DFT results

* InGaZnO4 (amorphous, low density, 5.24 g/cm³), O atom (bonded to 2 In and 1 Ga; 3.17 Å from the defect) at an O vacancy (charge 0; the missing O was bonded to 1 In, 1 Ga and 1 Zn; nearest metals Zn at 1.7 Å, In at 1.7 Å, Ga at 2.8 Å, In at 3.1 Å and Ga at 3.3 Å): r2SCAN (remark: not checked against measurements; a learned potential made the glass; with the core hole its sign may differ) initial-state O 1s binding energy relative to the average for oxygen in the defect-free film 0.47 eV, O 1s binding energy shift in the initial-state approximation, relative to the same atom without the defect 0.11 eV